[transition-state theory on rev-vdW-DF2//r²SCAN+rVV10 (no better than guessing on published processes)] clean TiN(100) versus NH2/NH-terminated amorphous Si3N4 (4.3 and 4.3 nm⁻², respectively), initial uptake of (2,4-dimethylpentadienyl)(ethylcyclopentadienyl)ruthenium after the inhibitor acetic acid (100 Pa; a full layer wherever it stays), precursor supplied at 10 Pa (remark: this method missed its lab check on sticking probabilities; first steps on ideal surfaces, not a film's selectivity; one patch of a glass that a learned potential made; the slab has a lower form; this approach missed its lab check on selectivity; uptake on Si3N4 is rough; uptake on TiN(100) may be too low): log₁₀ of the uptake-rate ratio of TiN(100) to Si3N4 at 150 °C = -37.9, log₁₀ of the uptake-rate ratio of TiN(100) to Si3N4 at 250 °C = -30.8, log₁₀ of the uptake-rate ratio of TiN(100) to Si3N4 at 350 °C = -26.0